| Compound | Symmetry | System | Functional | Remark | Result |
|---|---|---|---|---|---|
| copper (111) surface, bare before adsorption, with 13.7 × 10¹⁴ N atoms/cm² adsorbed | - | reaction 1/2 N2(g) → N(surface), 0.66 nm² cell | r2SCAN+rVV10 | this method missed its lab check; a rebuilt layer, which a real surface needn't reach | average reaction energy from zero to this coverage 0.97 eV; mean differential reaction energy over the coverage step from 9.1 per nm² to this coverage 1.26 eV |
| cyclic C(CHCH2)CHCHCHCHCH adsorbed on the Mo(111) surface | - | - | detailed balance with unit sticking on r2SCAN+rVV10//rev-vdW-DF2 | the same calculation in rev-vdW-DF2 missed its lab check on binding energies | log10 of the desorption rate constant in s⁻¹ at 200 °C -20.4; log10 of the desorption rate constant in s⁻¹ at 300 °C -13.5; log10 of the desorption rate constant in s⁻¹ at 400 °C -8.7 |
| non-crystalline In–Ga–Zn oxide with [In]:[Ga]:[Zn] = 1:1:2 | - | O atom (bonded to 2 In and 2 Zn at 1.91 to 2.28 Å), defect-free, quenched sample 3 | r2SCAN with semicore states | such values missed their lab check; a learned potential made the glass | ¹⁷O quadrupolar coupling constant C_Q -2.68 MHz |
| amorphous InGaZnO4 (cooled at 3 K/ps) | - | O atom (bonded to 2 In and 1 Zn; 3.14 Å from the defect) at an O vacancy holding one H (charge +1; as H on metal; the missing O was bonded to 2 Ga and 2 Zn; nearest metals Zn at 1.6 Å, Zn at 2.2 Å, Ga at 2.3 Å, Ga at 2.6 Å and Ga at 3.5 Å) | r2SCAN meta-GGA | such values missed their lab check; a learned potential made the glass | ¹⁷O quadrupolar coupling constant C_Q 5.05 MHz; asymmetry parameter η of the electric field gradient tensor 0.41 |
| amorphous Ga-Zn oxide (Ga:Zn = 5:1) | - | Ga atom (bonded to 4 O at 1.83 to 1.90 Å), defect-free, quenched sample 1 | r2SCAN meta-GGA | such values missed their lab check; a learned potential made the glass | ⁷¹Ga quadrupole coupling C_Q (eQV_zz/h) 17.4 MHz; asymmetry parameter η of the electric field gradient tensor 0.60 |
| Ta3Ru5B2 | P4/mbm | r2SCAN structure | r2SCAN + Boltzmann transport with a constant mean free path | not checked against measurements | three-axis average of the transverse orbital MR at a field-mean free path product of 100 T nm 0.21 %; three-axis average of the transverse orbital MR at a field-mean free path product of 1000 T nm 13 %; longitudinal orbital MR (three-axis average, field × mean free path = 100 T nm) 0.32 %; longitudinal orbital MR (three-axis average, field × mean free path = 1000 T nm) 26 % |
| wurtzite-structure AlN with 8.33% of its cation sites occupied by In | - | (0001) film at -2% biaxial strain, one quasi-random Al44In4N48 cell, uniform polarization reversal through the layered hexagonal structure | r2SCAN meta-GGA | not checked against measurements | energy barrier for polarization reversal 640.0 meV per formula unit; ΔE between final and initial polarization states, E_final − E_initial, with dopants kept on their original sites 0.1 meV per formula unit; half the switched polarization along c 141.8 μC/cm² |
| F on O's site in amorphous In-Ga-Zn oxide (In:Ga:Zn = 2:1:2) | - | at an O site originally bonded to Ga at 1.94 Å, Zn at 1.98 Å, Zn at 1.99 Å, In at 2.22 Å, Fermi level at the conduction band minimum, against ½F2 and ½O2 | r2SCAN meta-GGA | a learned potential made the glass; not checked against measurements; one site in one model; in a larger cell the conduction band may take its electrons | E_form, charge state -1 1.50 eV |
| monoclinic HfO2 | P2_1/c | iron interstitial defect (Fe_i), charge 0, spin 1, about C1 symmetry, nucleus: Hf with 7 O at 2.09 to 2.25 Å and 1 Fe at 2.62 Å, 2.62 Å from the atom with the most spin | PBEsol on HSE06 geometries | hardly checked against measurements for such a metal; the orbital term is left out, and may be large; the isotropic part lacks core polarization | isotropic component of the ¹⁷⁷Hf hyperfine tensor -8.10 MHz; ¹⁷⁷Hf anisotropic hyperfine parameter b (A∥ = a + 2b) -0.91 MHz |
| pristine Si0.5Ge0.5(100) with buckled dimers in a p(2×2) arrangement | - | Si atom (in C3H9Si; bonded to 3 C, and to Ge of the surface) of reacted SiMe3Cl (split into C3H9Si (on Ge) and Cl (on Si)), coverage 0.82 per nm² | r2SCAN ΔSCF on r2SCAN+rVV10 geometries | its lab check passed, but had no case like this; one random arrangement of the alloy; other products may be lower | Si 2p3/2 core-level binding energy (CLBE, from the surface's pre-adsorption vacuum level, aligned to one measured peak) 104.78 eV; Si 2p3/2 binding energy shift relative to the substrate peak 0.57 eV; Si 2p3/2 core-level shift excluding final-state screening, relative to the same line of the substrate -0.50 eV; final-state contribution to the Si 2p3/2 core-level shift relative to the substrate peak 1.07 eV |
| aqueous cleavage of the Zn-O bond of Zn(OH)(H2O)2-OIn(OH)2(H2O) (a cluster model of an oxide of In, Ga, Zn or Sn, such as IGZO or ITO) by F⁻ | - | 3 further explicit waters, etchant at 1 mol/L, a path on which the metal first binds the new group | r2SCAN-D4/SMD//B3LYP-D4 | this method missed its lab check; includes the metal's uptake of water; the metal may hold too few waters; forms with a further bridge, which can be much lower, were left out | ΔG_RC relative to isolated reactants (T = 25 °C) -7.9 kJ mol⁻¹; relative Gibbs energy of TS1 (Zn-F formation, 25 °C, separated reactants taken as zero) 7.2 kJ mol⁻¹; ΔG of the intermediate vs. separated reactants (bond intact, new ligand other than H2O on the metal, 25 °C) -20.8 kJ mol⁻¹; Gibbs energy at 25 °C of the second transition state, where the zinc–oxygen bond breaks, referenced to infinitely separated reactants 18.0 kJ mol⁻¹; ΔG of the product complex vs. separated reactants (25 °C) 8.6 kJ mol⁻¹ |
| OSG (SiCOH) with one methyl group per three Si atoms (modeled as Si30C10O55H30) | - | reaction Si-CH3 + HF → Si-F + CH4 of one molecule with one Si-CH3 bond, lowest found in a search over such bonds | r2SCAN on r2SCAN+rVV10 geometries | barely checked against measurements; the glass is a bond-switching model; probably about 0.2 eV too low, to judge by coupled cluster on molecules | relative TS energy ΔE_TS (w.r.t. the gas-phase reactant and guest-free glass) 1.34 eV |
| LaAuAl | Pnma | r2SCAN structure, axes b < c < a | LAK | - | Sharvin conductance per unit area through the (111) plane 0.419 ×10¹⁵ S/m² |
| Ir | Fm-3m | free-standing 1.09 nm thick (110) film, 8 atomic layers, with 9.5 Cl atoms/nm² adsorbed in an ordered layer on the top face, 300 K, current along [1-10] | PBEsol on rescaled r2SCAN geometries | not checked against measurements; functionals differ widely on its moments; the adsorbed atoms are so close that they probably repel and overlap; for the clean film: a lower magnetic state may have been missed | G_bal/G_bal,clean along the same crystal direction 0.907 |
| gas-phase reaction Ru(cymene)(tmm) → Ru(tmm) + cymene | - | cymene: p-cymene, tmm: trimethylenemethane | a collision-limit estimate on PBE0-D3(BJ) with Lindemann falloff | not checked against measurements | upper-limit log10 k (k in s⁻¹) at 300 °C with 100 Pa of N2 as bath gas -7.0 |
| dissociative ionization of gas-phase TiCl2(OH) by electron impact to give TiCl(OH)⁺ + Cl + 2e⁻ | - | - | PBE0-D3(BJ)//ωB97X-D3(BJ) | not checked against measurements | 0 K thermochemical threshold energy 12.07 eV |
| paired Y_Zr and V_O at the 180° DW on (100) in o-ZrO2 (Pca2_1) | - | with the tetragonal pattern reversed and the polar layers in register, charge +1, defect at (0, 0, 0) and (0.25, -0.25, 0.25) of the non-polar parent's cell, 3-fold O site, one defect per 51 Å² of wall | r2SCAN+rVV10 | not checked against measurements; the defect changes its form as the wall passes; uncorrected for its images' field, which can attract the wall | absolute domain-to-domain energy difference of the defect 0.005 eV |
| the gas-phase reaction SiH2I2 + NH3 → SiH2I(NH2) + HI | - | - | CCSD(T)//PBE0-D3(BJ) | not checked against measurements; the barrier from the reactants' complex may be much higher | H_TS − ΣH(separated reactants) at 298 K, one step 16.9 kJ mol⁻¹ |
| polar orthorhombic Hf0.5Zr0.5O2 with Ti substituting for 9.38% of the cations | - | stress-free, one quasi-random Zr15Hf14Ti3O64 cell, uniform polarization reversal through the tetragonal structure | HSE06 on r2SCAN+rVV10 geometries | not checked against measurements | energy barrier for polarization reversal 48.1 meV per formula unit |
| amorphous In-Ga oxide (In:Ga = 1:1) | - | Ga atom (bonded to 5 O; 3.47 Å from the defect) at an O vacancy (charge +2; the missing O was bonded to 3 In and 1 Ga; nearest metals Ga at 2.0 Å, In at 2.3 Å, In at 2.5 Å, In at 2.7 Å and In at 3.3 Å) | LAK on r2SCAN geometries | such values missed their lab check; a learned potential made the glass | ⁷¹Ga quadrupole coupling C_Q (eQV_zz/h) 17.4 MHz |
| reactant complex of the gas-phase reaction Hf(N(CH3)2)3Cp + Si(NH2)4 → Hf(NHSi(NH2)3)(N(CH3)2)3 + CpH | - | singlet; second reactant: a molecular model of an amino group; surface modeled: silicon nitride | ωB97M-V//ωB97X-D3(BJ) | not checked against measurements | H(298 K) − ΣH(free reactants, 298 K) -29.8 kJ mol⁻¹ |
| Al(C2H5)F2(ads) → Al(C2H5)F(ads) + F(ads) on Al-terminated Al3Ta(110) | - | - | optB88-vdW//rev-vdW-DF2 | this method puts whole depositions too far uphill | reaction energy with each species adsorbed separately 0.75 eV |
| 4H-CSi | P6_3mc | magnesium replacing silicon (Mg_Si), in its lowest form at each charge | r2SCAN meta-GGA | not checked against measurements | lowest principal elastic dipole moment at charge -1 and E_F = E_v (positive sign: defect expands the lattice) 5.8 eV; second-largest principal value of the elastic dipole tensor P_ij at q = -1 with the Fermi level at the valence band edge (positive sign for expansion) 11.9 eV; elastic dipole tensor, max. principal value (q = -1, E_F at VBM, > 0 for expansion) 14.5 eV |
| Pt8Ti | I4/mmm | - | LAK | not checked against measurements | combined area of the spin-up and spin-down Fermi surfaces 40.2 Å⁻²; average carrier speed at the Fermi level 5.58 ×10⁵ m/s; density of states at the Fermi level 0.943 states/(eV atom) |